compound; system; functional; remark; result
Cl-modified Si(100) (10.2 Cl nm⁻² added to the bare p(2×2) buckled-dimer reconstruction); one impact of a neutral 25 eV Xe atom, at normal incidence onto a 0 K slab, aimed 0.1 Å from the highest Si, flight line 1.85 Å from Cl (1.0 Å above the top) and 0.10 Å from Si (at the top), depth below the top host atom, heights above it negative; r2SCAN molecular dynamics; one trajectory, not a mean; "kinetic energy (KE) of the bombarding particle after 69.9 fs 1.92 eV; kinetic energy (KE) of the bombarding particle after 111.8 fs 0.24 eV; kinetic energy (KE) of the bombarding particle after 195.8 fs 0.11 eV; kinetic energy (KE) of the bombarding particle after 279.8 fs 0.31 eV; kinetic energy (KE) of the bombarding particle after 405.8 fs 1.39 eV; kinetic energy (KE) of the bombarding particle after 489.8 fs 1.45 eV"
uncovered MgO(100) substrate; one impact of a neutral 25 eV Ar atom, incident along the normal, aimed at a point 0.1 Å from the highest Mg atom, on a line that passes 0.10 Å from Mg at the top and 0.09 Å from O 2.1 Å below the top, slab at 0 K, at the moment of the greatest force on the projectile; r2SCAN molecular dynamics; "the total energy wasn't well conserved; one trajectory, not a mean"; projectile's kinetic energy 9.70 eV
single-layer WS2; one impact of a neutral 15 eV Ar atom, normal incidence (polar angle 0°), impact parameter 0.1 Å to the highest W atom and 1.77 Å and 1.80 Å to two top-layer S atoms, slab temperature 0 K, depths below the host's topmost atom, negative above; r2SCAN molecular dynamics; one trajectory, not a mean; "kinetic energy (KE) of the bombarding particle after 1.3 fs 15.02 eV; kinetic energy (KE) of the bombarding particle after 8.9 fs 14.86 eV; kinetic energy (KE) of the bombarding particle after 16.7 fs 13.71 eV; kinetic energy (KE) of the bombarding particle after 25.2 fs 9.26 eV; kinetic energy (KE) of the bombarding particle after 31.6 fs 4.33 eV; kinetic energy (KE) of the bombarding particle after 50.4 fs 0.18 eV"
initially bare W(110), after adding 14.2 O per nm²; one impact of a neutral 15 eV Ar atom, incident along the normal, aimed at a point 0.1 Å from the middle of the widest gap between the top atoms, on a line that passes 1.47 Å from O 1.2 Å above the top and 1.59 Å from O 1.2 Å above the top, slab at 0 K, depths below the host's highest atom, negative above it; r2SCAN molecular dynamics; one trajectory, not a mean; "kinetic energy (KE) of the bombarding particle after 1.3 fs 15.01 eV; kinetic energy (KE) of the bombarding particle after 8.9 fs 14.80 eV; kinetic energy (KE) of the bombarding particle after 16.6 fs 13.35 eV; kinetic energy (KE) of the bombarding particle after 26.3 fs 7.23 eV; kinetic energy (KE) of the bombarding particle after 45.3 fs 0.43 eV; kinetic energy (KE) of the bombarding particle after 47.5 fs 0.56 eV"
β-Si3N4(0001) with 6.0 NH2/nm² and 6.0 NH/nm², then 2.7 HCl/nm² added; one impact of a neutral 50 eV Ar atom, incident along the normal, on a line that passes 1.67 Å from Cl 1.9 Å above the top and 1.51 Å from H 0.5 Å above the top, slab at 0 K, depths below the host's highest atom, negative above it; r2SCAN molecular dynamics; one trajectory, not a mean; "kinetic energy (KE) of the bombarding particle after 0.8 fs 50.01 eV; kinetic energy (KE) of the bombarding particle after 5 fs 49.92 eV; kinetic energy (KE) of the bombarding particle after 9.2 fs 49.31 eV; kinetic energy (KE) of the bombarding particle after 13.4 fs 47.05 eV; kinetic energy (KE) of the bombarding particle after 17.7 fs 43.25 eV; kinetic energy (KE) of the bombarding particle after 22.2 fs 42.16 eV"